germanium, nearest-neighbor Al_Ge–S_Ge pair, net spin 1 μB at charge 0 and 0 μB at charge -1 by HSE06 (remark: it has rearranged away from the named sites) → mass-weighted displacement ΔQ between the charge states (0/-1) 6.73 amu^½ Å, largest displacement of an atom between the charge states (0/-1) 0.82 Å
aluminum arsenide, nearest-neighbor Vac_As–H_i pair, charge -1, Cs symmetry by PBEsol at r²SCAN's lattice → bond length H-Al (the shortest at the defect, 64-site cell, one k-point) 1.656 Å
clean TiN(100) surface, Cl atom (bonded to Ti of the surface; one of 2 alike) of the adsorbed product of the step TiCl3* → TiCl2* + Cl* (earlier: TiCl4 dissociates at its bond to Cl), coverage 0.86 per nm² by r²SCAN+rVV10 (remark: the product may have lower forms) → bond length Cl-Ti (to the surface) 2.31 Å, height above the adsorbate-free surface's top heavy atom 2.4 Å
c-boron nitride, nearest-neighbor Si_B–Vac_B pair, charge +1, spin 3/2, about Cs symmetry, nucleus: B with 4 N at 1.52 to 1.57 Å, 4.13 Å from the atom with the most spin, mean of 2 alike by PBEsol on HSE06 geometries → isotropic ¹¹B hyperfine coupling a -4.64 MHz, axial ¹¹B hyperfine coupling b (A∥ = a + 2b) 0.95 MHz, quadrupole coupling eQVzz/h of ¹¹B 0.47 MHz, net spin on the atom (in its Voronoi cell) 0.002 electrons
wurtzite GaN (space group P63mc), Ge on Ga's site next to a vacancy of N, charge +1, spin 1/2, about C3v symmetry, nucleus: N with 4 Ga at 1.94 to 1.96 Å, 4.56 Å from the atom with the most spin, mean of 6 alike by HSE06 → principal ¹⁴N hyperfine value (smallest in size) 0.81 MHz, principal ¹⁴N hyperfine value (middle in size) 0.84 MHz, principal ¹⁴N hyperfine value (largest in size) 1.44 MHz, core-polarization part of the isotropic ¹⁴N hyperfine coupling -0.17 MHz
gas-phase ion-pair formation e⁻ + MnEt(CO)5 → Mn(CO)5⁻ + C2H5⁺ + e⁻ by PBE0-D3(BJ)//ωB97X-D3(BJ) (remark: not checked against measurements; the double hybrid and the other functionals disagree) → thermochemical threshold energy at 0 K 7.26 eV
N vacancy with added Cl near the SiO2/GaN(1-100) interface, 0.5 Å into the GaN from interface 1 by r2SCAN (remark: one site in one model; a metastable level in HSE06; includes a wider rearrangement of the stack; its depth differs with its charge; the same calculation in HSE06 missed its lab check) → transition level above valence band of GaN (+1/0) 0.87 eV
anatase titanium dioxide (space group I41/amd), Ar_i center, in the lowest form on its migration path by r2SCAN (remark: a rival form or path lies close; not checked against measurements) → lowest principal value of the elastic dipole (positive if it expands the crystal) (charge 0) 11.8 eV, middle principal value of the elastic dipole (positive if it expands the crystal) (charge 0) 12.8 eV, highest principal value of the elastic dipole (positive if it expands the crystal) (charge 0) 15.5 eV
HfO2(001) (monoclinic, hydroxylated, bridging OH at 7.6 nm⁻²), surface Hf atom (bonded to 6 O, and to F of the adsorbate; 1.0 Å below the adsorbate-free surface's top heavy atom; Hf-O 2.00 to 2.36 Å, Hf-adsorbate F 1.97 Å) beside reacted NF3 (split into NO (with O from the slab, on O) and 3 × F (on Hf)), coverage 0.95 per nm² by r²SCAN ΔSCF on r²SCAN+rVV10 geometries (remark: its lab check passed, but had no case like this; other products may be lower; less sure for a transition metal in a compound) → core-level Hf 4f7/2 binding-energy shift (relative to the substrate's own line) -0.12 eV, initial-state part of the Hf 4f7/2 shift (relative to the substrate's own line) -0.45 eV, final-state (screening) part of the Hf 4f7/2 shift (relative to the substrate's own line) 0.33 eV
an adatom of Pt on free-standing monolayer 1T-ZrSe2 by HSE06 (remark: such sites, shapes and spins missed their lab check) → distance from the Pt atom to its nearest neighbour, Se (charge -2) 2.47 Å, height of the Pt atom above the sheet's outer atomic plane (charge -2) 0.22 Å, Bader charge of the Pt atom (charge -2) -0.62 e
dissociation of adsorbed N2H4 into 2 adsorbed NH2 on Mo(321) with 2.7 preadsorbed CH2CHCH2 per nm², 1.11 nm² cell by harmonic transition-state theory on rev-vdW-DF2 (remark: this method missed its lab check on clean surfaces' barriers; the layer rearranges into a higher form than its reference, and a lower one may exist) → log10 of the forward rate constant in s⁻¹ (200 °C) 12.8, log10 of the forward rate constant in s⁻¹ (300 °C) 13.0, log10 of the forward rate constant in s⁻¹ (400 °C) 13.1
hydrogen-passivated Si(100)-2×1 surface with one hydrogen atom on each dimer atom, etch step (*Si)2(*SiH)SiF + HF(g) → (*Si)(*SiH)SiF2 + *SiH (HF breaking the Si-Si back bond; doped with P; P in place of a subsurface Si, two bonds from the site), 1.18 nm² cell by HSE06-D3(BJ)//r²SCAN+rVV10 (remark: not checked against measurements; a state is metallic, and so sensitive to the k-mesh; for very heavy doping, and the dopant's effect is uncertain by about 0.1 eV; its electronic state is in doubt) → reaction energy (from the separated reactants to the product) -0.47 eV
clean GaAs(110) surface, N atom (bonded to 2 C and Hf, and to Ga of the surface) of intact adsorbed HfCp(NMe2)3, coverage 0.74 per nm² by PBEsol ΔSCF on r²SCAN+rVV10 geometries (remark: its lab check passed, but had no case like this) → core-level N 1s binding energy (from the vacuum level of the adsorbate-free surface, calibrated to one measured line) 403.60 eV
amorphous InZnO_x (In/Zn = 5/1), O atom (bonded to 2 In and 2 Zn; 3.61 Å from the defect) at an O vacancy (charge +2; the missing O was bonded to 2 In and 1 Zn; nearest metals Zn at 2.3 Å, In at 2.5 Å, In at 2.9 Å, Zn at 3.2 Å and In at 3.2 Å) by HSE06 on r²SCAN geometries (remark: such values missed their lab check; a learned potential made the glass) → quadrupole coupling C_Q of ¹⁷O 2.19 MHz
IGZO (space group P2/m), nearest-neighbor W_In–Vac_Zn pair, with its cations ordered, on the In site with 6 O neighbours at a mean 2.19 Å, net spin 1 μB at charge +2 and 0 μB at charge +1 by r2SCAN (remark: one charge would lose its carrier to a band; such values missed their lab check) → effective phonon energy (charge +2, along the +2/+1 configuration coordinate) 28 meV, relaxation energy (charge +1, from the geometry of charge +2) 0.43 eV, Huang Rhys factor (charge +1, from the geometry of charge +2) 8.9, effective phonon energy (charge +1, along the +2/+1 configuration coordinate) 33 meV, emission width at 0 K (electron capture at charge +2) 0.37 eV
Ni(CH2CHCH2)2* → Ni(CH2CHCH2)(CH2CHCH)* + H* on the Al-terminated NiAl(100) surface by harmonic transition-state theory on RPBE//rev-vdW-DF2 → log10 of the forward rate constant in s⁻¹ (200 °C) 6.2, log10 of the forward rate constant in s⁻¹ (300 °C) 7.5, log10 of the forward rate constant in s⁻¹ (400 °C) 8.4, log10 of the backward rate constant in s⁻¹ (300 °C, per site at unit coverages) -0.1, log10 of the reaction probability per collision from the gas (300 °C) 0.0